Simulation summary

Within an NMR calculation (GIPAW in PBEsol, calibrated on measured shifts), LiBeP in P4/nmm (element: P) is found to have a mean ³¹P NMR shift of -449 ppm.